Simulation summary

Q: What does DD-r2SCAN give for a substitutional vanadium impurity at the Si site in 3C-silicon carbide (overall spin moment 1 μB when the defect charge is 0, 2 μB when it is -1) (remark: such values missed their lab check)?
A: The energy released on relaxing charge state 0 from the equilibrium geometry of charge state -1 to its own is 0.37 eV, the electron–phonon coupling strength (Huang–Rhys factor) in charge state 0, from the geometry of charge state -1 is 4.2, the 1D effective phonon energy ħΩ, charge 0, 0/-1 CCD is 81 meV, the energy released on relaxing charge state -1 from the equilibrium geometry of charge state 0 to its own is 0.37 eV, the electron–phonon coupling strength (Huang–Rhys factor) in charge state -1, from the geometry of charge state 0 is 4.3 and the 1D effective phonon energy ħΩ, charge -1, 0/-1 CCD is 80 meV.

Task: estimate the HSE06 result for a substitutional Se impurity at the O site (SeO) in monoclinic gallium(III) oxide (oxygen site having 4 gallium neighbours, mean distance 2.01 Å, excess of spin-up over spin-down worth 0 μB at charge +4 and 1 μB at charge +3, charge +3 relaxed to a metastable form) (remark: it has rearranged away from the named sites; one charge is never the lowest (negative U); an unsure charge correction; such values missed their lab check).
Answer: energy released on relaxing charge state +4 from the equilibrium geometry of charge state +3 to its own 2.04 eV, electron–phonon coupling strength (Huang–Rhys factor) in charge state +4, from the geometry of charge state +3 57, 1D effective phonon energy ħΩ, charge +4, +4/+3 CCD 32 meV and 1D effective phonon energy ħΩ, charge +3, +4/+3 CCD 37 meV

Task: estimate the HSE06 result for a N substitutional neighboring a C interstitial (N_Si–C_i) in silicon-I (overall spin moment 1 μB when the defect charge is 0, 0 μB when it is -1) (remark: such values missed their lab check).
Answer: energy released on relaxing charge state 0 from the equilibrium geometry of charge state -1 to its own 0.17 eV, electron–phonon coupling strength (Huang–Rhys factor) in charge state 0, from the geometry of charge state -1 6.0, 1D effective phonon energy ħΩ, charge 0, 0/-1 CCD 29 meV, energy released on relaxing charge state -1 from the equilibrium geometry of charge state 0 to its own 0.16 eV, electron–phonon coupling strength (Huang–Rhys factor) in charge state -1, from the geometry of charge state 0 5.0 and 1D effective phonon energy ħΩ, charge -1, 0/-1 CCD 31 meV

Q: What does HSE06 give for a substitutional C impurity at the O site neighboring a Li interstitial (C_O–Li_i) in quartz (silicon dioxide) (space group P3221, No. 154) (net magnetization 1 μB (q = +2), 2 μB (q = +1), metastable geometry for q = +1) (remark: one charge is never the lowest (negative U); the pair isn't bound at some charges; such values missed their lab check)?
A: The energy released on relaxing charge state +2 from the equilibrium geometry of charge state +1 to its own is 2.01 eV.

Task: estimate the r²SCAN result for a substitutional Sn impurity at the In site neighboring a substitutional W impurity at the In site (SnIn–WIn) in IGZO (InGaZnO4) (space group P2/m, No. 10) (ordered cation sublattice, on the In site of 6 O neighbours (2.19 Å mean bond length) and the In site of 6 O neighbours (2.19 Å mean bond length), net spin 1 μB at +3, 2 μB at +2, in a metastable state at +3) (remark: the pair isn't bound at some charges; such values missed their lab check).
Answer: energy released on relaxing charge state +3 from the equilibrium geometry of charge state +2 to its own 0.84 eV, electron–phonon coupling strength (Huang–Rhys factor) in charge state +3, from the geometry of charge state +2 20, 1D effective phonon energy ħΩ, charge +3, +3/+2 CCD 36 meV and 1D effective phonon energy ħΩ, charge +2, +3/+2 CCD 34 meV

Task: estimate the HISS result for a substitutional La impurity at the Hf site (LaHf) in HZO (HfZrO4) (space group Pc, No. 7) (overall spin moment 2 μB when the defect charge is +1, 1 μB when it is 0) (remark: the same atoms are lower as another defect; from an extrapolated curve; such values missed their lab check).
Answer: energy released on relaxing charge state +1 from the equilibrium geometry of charge state 0 to its own 1.33 eV and electron–phonon coupling strength (Huang–Rhys factor) in charge state +1, from the geometry of charge state 0 41

Q: What does r²SCAN give for a missing O atom neighboring a missing O atom (VO–VO) in corundum (aluminum oxide) (overall spin moment 1 μB when the defect charge is -1, 0 μB when it is -2) (remark: such values missed their lab check)?
A: The energy released on relaxing charge state -1 from the equilibrium geometry of charge state -2 to its own is 1.14 eV, the electron–phonon coupling strength (Huang–Rhys factor) in charge state -1, from the geometry of charge state -2 is 24, the 1D effective phonon energy ħΩ, charge -1, -1/-2 CCD is 36 meV, the energy released on relaxing charge state -2 from the equilibrium geometry of charge state -1 to its own is 1.09 eV, the electron–phonon coupling strength (Huang–Rhys factor) in charge state -2, from the geometry of charge state -1 is 21 and the 1D effective phonon energy ħΩ, charge -2, -1/-2 CCD is 40 meV.

Q: What does DD-r2SCAN give for a substitutional C impurity at the Si site neighboring a substitutional Hf impurity at the Si site (CSi–HfSi) in β-silicon nitride (overall spin moment 0 μB when the defect charge is 0, 1 μB when it is -1) (remark: such values missed their lab check)?
A: The energy released on relaxing charge state 0 from the equilibrium geometry of charge state -1 to its own is 1.10 eV, the electron–phonon coupling strength (Huang–Rhys factor) in charge state 0, from the geometry of charge state -1 is 18, the 1D effective phonon energy ħΩ, charge 0, 0/-1 CCD is 53 meV, the energy released on relaxing charge state -1 from the equilibrium geometry of charge state 0 to its own is 0.84 eV, the electron–phonon coupling strength (Huang–Rhys factor) in charge state -1, from the geometry of charge state 0 is 15 and the 1D effective phonon energy ħΩ, charge -1, 0/-1 CCD is 47 meV.

Q: What does HSE06 give for a substitutional Zn impurity at the Al site neighboring a H interstitial (Zn_Al–H_i) in w-aluminum nitride (net magnetization 0 μB (q = 0), 1 μB (q = -1), metastable geometry for q = 0) (remark: one charge is never the lowest (negative U); such values missed their lab check)?
A: The energy released on relaxing charge state 0 from the equilibrium geometry of charge state -1 to its own is 4.19 eV.

Task: estimate the DD-r2SCAN result for a substitutional Si impurity at the Ga site neighboring a missing Ga atom (SiGa–VGa) in wurtzite gallium(III) nitride (space group P63mc, No. 186) (overall spin moment 1 μB when the defect charge is -1, 0 μB when it is -2) (remark: such values missed their lab check).
Answer: energy released on relaxing charge state -1 from the equilibrium geometry of charge state -2 to its own 0.61 eV, electron–phonon coupling strength (Huang–Rhys factor) in charge state -1, from the geometry of charge state -2 14, 1D effective phonon energy ħΩ, charge -1, -1/-2 CCD 38 meV, energy released on relaxing charge state -2 from the equilibrium geometry of charge state -1 to its own 0.68 eV, electron–phonon coupling strength (Huang–Rhys factor) in charge state -2, from the geometry of charge state -1 15 and 1D effective phonon energy ħΩ, charge -2, -1/-2 CCD 41 meV

Task: estimate the r²SCAN result for a substitutional W impurity at the Hf site neighboring a missing O atom (WHf–VO) in monoclinic hafnia (on O bonded to 3 Hf at 2.08 Å on average, magnetization 1 μB per cell at charge +3 and 2 μB per cell at charge +2) (remark: the spin is unsure; the pair isn't bound at some charges; such values missed their lab check).
Answer: energy released on relaxing charge state +3 from the equilibrium geometry of charge state +2 to its own 0.97 eV, electron–phonon coupling strength (Huang–Rhys factor) in charge state +3, from the geometry of charge state +2 23, 1D effective phonon energy ħΩ, charge +3, +3/+2 CCD 36 meV, energy released on relaxing charge state +2 from the equilibrium geometry of charge state +3 to its own 0.96 eV, electron–phonon coupling strength (Huang–Rhys factor) in charge state +2, from the geometry of charge state +3 22 and 1D effective phonon energy ħΩ, charge +2, +3/+2 CCD 35 meV

Task: estimate the DD-r2SCAN result for a substitutional Ga impurity at the In site neighboring a missing In atom (GaIn–VIn) in bixbyite indium(III) oxide (space group Ia-3, No. 206) (on In bonded to 6 O at 2.19 Å on average and In bonded to 6 O at 2.19 Å on average, magnetization 0 μB per cell at charge -1 and 1 μB per cell at charge -2, not the lowest-energy form at charge -1) (remark: a lower electronic state was found; one charge is never the lowest (negative U); from an extrapolated curve; such values missed their lab check).
Answer: energy released on relaxing charge state -2 from the equilibrium geometry of charge state -1 to its own 4.19 eV